DFT results

Within GGA-PBEsol, a Sn dopant on a Ge site (Sn<sub>Ge</sub>) (next to 5 Ge, 2 Nb and 3 Ti) in TiNb<sub>2</sub>Ge<sub>6</sub> (space group C222, no. 21) (substituted fraction x = 1/24) is found to have a density of states within about 0.4 eV of the Fermi level of 0.337 states/eV per atom.
Within r²SCAN, a (10-11) slab of polonium (space group R-3m, no. 166) (13.1 Å thick) is found to have a density of states within about 0.2 eV of the Fermi level of 0.530 states/eV per atom.
PtAl<sub>5</sub> (space group I4/mcm, no. 140) was studied in r²SCAN, where its density of states within about 0.4 eV of the Fermi level equals 0.219 states/eV per atom.
A (11-20) slab of InSnBi (space group P3m1, no. 156) (5.1 Å thick) was studied in HSE12s (remark: doubtful), where its work function equals 3.77 eV.
Within HSEsol, the (010) surface of Ge3SSeTe (space group Cm) (7.9 Å film) is found to have an ionization energy of 5.18 eV.
A (100) slab of In<sub>3</sub>Al<sub>2</sub>P<sub>2</sub>As<sub>3</sub> (space group Imm2, no. 44) (4.1 Å thick) was studied in GGA-PBEsol, where its electron affinity equals 3.73 eV.
A (100) slab of HfTaAg (space group P4/nmm, no. 129) (13.5 Å thick) was studied in r²SCAN+D3(BJ), where its surface energy equals 2.53 J/m2.
A Pb dopant on a Cu site (Pb<sub>Cu</sub>) in chalcopyrite copper indium telluride (substituted fraction x = 1/8) was studied in HSE, where its computed widest gap near the Fermi level equals 0.640 eV and its computed gap between filled and empty levels equals 0.000 eV. As measured, undoped CuInTe2 (chalcopyrite, I-42d) has a band gap of 0.95 eV (298 K).
Within HSE, neutral antisite Ge on the Sn sublattice (Ge<sub>Sn</sub>) (next to 1 Ge and 3 Sn) in Sn<sub>3</sub>GeSi<sub>2</sub> (space group Cm, no. 8) (supercell size: 36 atoms) is found to have a density of states within about 0.4 eV of the Fermi level of 0.026 states/eV per atom.
Within GGA-PBEsol, Ag6Ga4Al2Se9S3 (space group P1) is found to have a hole mass (harmonic mean over directions) of 0.258 m_e and an energy of mixing from Ag3Ga2AlSe6 and Ag3Ga2AlS6 in the I-4 structure of 2.462 meV/atom.
Within r²SCAN+rVV10, an isolated sheet of Mo<sub>2</sub>S<sub>2</sub>SeTe (space group C2/m, no. 12) (1-layer) (remark: doubtful) is found to have a hole mass (harmonic mean over directions) of 0.643 m_e.
Within HSE, a Se dopant on an Al site (Se<sub>Al</sub>) in cubic double perovskite strontium aluminum niobate (substituted fraction x = 1/4) is found to have a computed widest gap near the Fermi level of 3.203 eV, a computed gap between filled and empty levels of 0.000 eV and a largest spin moment on one atom of 0.215 μB.
MoCo<sub>2</sub>Al (space group Fm-3m, no. 225) was studied in PBEsol+SOC, where its density of states within about 0.2 eV of the Fermi level equals 1.207 states/eV per atom, its largest spin moment on one atom equals 1.101 μB and its largest orbital moment on one atom, in size equals 0.042 μB.
Within r²SCAN, O substituting for B in Ru7B3 (space group P63mc) (1 in 12) is found to have a lattice constant a of 7.451 Å, a lattice constant c of 4.737 Å, a mean distance from the doped site to its 6 nearest neighbours of 2.369 Å and a change in volume per atom of 0.850 %.
Within r²SCAN+D3(BJ), a Se dopant on a S site (Se<sub>S</sub>) (site 7 of 10) in HfZr<sub>3</sub>NbS<sub>10</sub> (space group P3m1, no. 156) (substituted fraction x = 1/30) is found to have a density of states within about 0.4 eV of the Fermi level of 0.197 states/eV per atom.
Ir substituting for Bi (site 2 of 2) in rhombohedral BaBiO3 (space group R-3) (1 in 8) was studied in r²SCAN, where its substitution energy equals 1.01 eV.
Within HSE, Cr<sub>4</sub>ZnC<sub>2</sub>P (space group P-6m2, no. 187) is found to have a density of states within about 0.2 eV of the Fermi level of 0.418 states/eV per atom.
Within GGA-PBEsol, TaNb<sub>8</sub> (space group Immm, no. 71) is found to have a density of states within about 0.4 eV of the Fermi level of 1.398 states/eV per atom.
SrLaAl<sub>2</sub>O<sub>6</sub> (space group P4/mmm, no. 123) was studied in GGA-PBEsol, where its density of states within about 0.4 eV of the Fermi level equals 0.587 states/eV per atom.
Ba<sub>2</sub>Mg<sub>2</sub>Au<sub>2</sub>SiGe<sub>3</sub> (space group C2, no. 5) was studied in PET-MAD-S 1.6 (machine-learned potential), where its energy of formation equals -0.59 eV/atom.
Within AM05, a neutral S vacancy in Sc3Sb2S (space group P-3m1) (24-atom cell) is found to have a density of states within about 0.4 eV of the Fermi level of 0.431 states/eV per atom.
A (100) slab of zirconium disulfide (space group P2<sub>1</sub>/m, no. 11) (9.6 Å thick) was studied in r²SCAN+rVV10, where its electron affinity equals 4.91 eV.
Within PET-OMat-S (machine-learned potential), MoCrAs4 (space group Cm) is found to have a shear modulus (Hill average) of 74.73 GPa, a Young's modulus (Hill average) of 181.4 GPa, a Poisson's ratio (Hill average) of 0.214, a longitudinal speed of sound in a polycrystal of 5.208 km/s, a transverse speed of sound in a polycrystal of 3.142 km/s and an elastic Debye temperature of 407.4 K.
Rh<sub>4</sub>Pt (space group I4/m, no. 87) was studied in r²SCAN+SOC (remark: doubtful: it includes the strain energy of another functional's geometry), where its energy of formation equals -0.02 eV/atom.
Zr<sub>4</sub>NiZn<sub>3</sub> (space group P4/mmm, no. 123) was studied in vdW-DF2, where its density of states within about 0.4 eV of the Fermi level equals 0.811 states/eV per atom.
InBi4Se7 (space group P-3m1) was studied in r²SCAN+SOC, where its density of states within about 0.4 eV of the Fermi level equals 0.284 states/eV per atom.
Within HSE, TiRuFeGe (space group F-43m, no. 216) is found to have a computed widest gap near the Fermi level of 1.333 eV and a computed gap between filled and empty levels of 1.333 eV.
Cu substituting for Pt in BaPt2 (space group Fd-3m) (1 in 16) was studied in GGA-PBEsol, where its density of states within about 0.4 eV of the Fermi level equals 0.470 states/eV per atom.
A neutral Cu vacancy (site 4 of 5) in ScZrCu10 (space group Pmmm) (24-atom cell) was studied in HISS, where its density of states within about 0.4 eV of the Fermi level equals 0.466 states/eV per atom.
Within HISS, ZrSc<sub>7</sub>Pt<sub>4</sub>Zn<sub>2</sub> (space group Cm, no. 8) (middle dopant–dopant configuration) is found to have a density of states within about 0.4 eV of the Fermi level of 0.480 states/eV per atom.
A neutral Cd interstitial (Cd<sub>i</sub>) in Cd<sub>5</sub>ZnSTe<sub>5</sub> (space group Pmm2, no. 25) (24-atom simulation cell, with respect to the elemental phases) was studied in HSE (remark: doubtful: it includes the strain energy of another functional's geometry), where its defect formation energy equals 2.34 eV.
Rh<sub>2</sub>In<sub>2</sub>Sn (space group P4/mbm, no. 127) was studied in optPBE-vdW, where its density of states within about 0.2 eV of the Fermi level equals 0.456 states/eV per atom.